| Crystal | Case | Method | Remark | E_seg,min (from a substitutional site in bulk HfO2, negative if bound) [eV] |
|---|---|---|---|---|
| La_Hf at the (-111) twin boundary in monoclinic HfO2 | charge state -1, one solute atom per 1.32 nm² | r2SCAN meta-GGA | not checked against measurements; no finite-size charge correction; the two grains differ in potential | -1.26 |